Computed values

With r2SCAN, we obtain for WPt2Ni (I4/mmm) a theoretical density of 18.69 g/cm^3, a mean nearest-neighbour (NN) spacing of 2.691 Å, a lattice parameter a of 3.806 Å, a c of 7.761 Å and a W-site bond length averaged over the 12 nearest neighbours of 2.709 Å. With mBJ, we obtain for the scandium potassium telluride ScKTe₂ (P-3m1) (using the ScAgTe₂ cell parameters) a calculated smallest direct gap of 1.476 eV. Calculations on the scandium indium nitride ScIn₂N₃ (P-3m1) with PBEsol yield a formation energy of -0.60 eV/atom. With PBEsol, we obtain for Mn2FeGe (F-43m) (remark: doubtful) a near-Fermi-level density of states (DOS, window half-width ≈ 0.2 eV) of 0.393 states/eV per atom, a mean Fermi speed of 1.886 10⁵ m/s, a spin polarization ratio near the Fermi energy of 71.77 %, a modulus of rigidity (Hill average) of 121.9 GPa, a Young's modulus (Voigt–Reuss–Hill average) of 309.7 GPa and an elastic stiffness constant C11 of 327.6 GPa.